Formula  Symmetry  System  Functional  Remark  Result
GaN  -  Mg–P complex (Mg_Ga–P_N), 0 charge state, S = 1/2, near-C3v symmetry  PBEsol on HSE06 geometries  -  net spin magnetization summed over all Ga sites 0.06 electrons; net spin magnetization summed over all Mg sites 0.04 electrons; net spin magnetization summed over all N sites 0.47 electrons; net spin magnetization summed over all P sites 0.43 electrons
β-Ga2O3  C2/m, No. 12  vacancy–vacancy complex (V_O–V_O), q = +1, S = 1/2, 3-fold and 3-fold coordinated O sites with mean Ga–O distances of 1.91 and 1.87 Å, approximate C1 symmetry  r²SCAN on HSE06 geometries  this charge is never the stable one  net spin magnetization summed over all Ga sites 0.67 electrons; net spin magnetization summed over all O sites 0.33 electrons
GaP  -  N–Si complex (N_P–Si_Ga), q = 0, S = 1/2, approximate Cs symmetry  PBEsol on HSE06 geometries  probably depends on the cell's size  net spin magnetization summed over all Ga sites 0.44 electrons; net spin magnetization summed over all N sites 0.08 electrons; net spin magnetization summed over all P sites 0.38 electrons; net spin magnetization summed over all Si sites 0.10 electrons